[GW (G0W0@r2SCAN)] BCu₂InSe₄ (I-4): theoretical energy band gap = 1.29 eV
[DFT (LDA)] ruthenium oxide RuO₄ (I-42m): theoretical energy band gap = 2.07 eV
[HISS] Ca2SF2 (P-3m1): theoretical energy band gap = 5.25 eV
[SCAN] Zr2Si (I4/mcm): theoretical energy band gap = 0.00 eV [measured: band gap 0 eV (tetragonal, metallic, no gap)]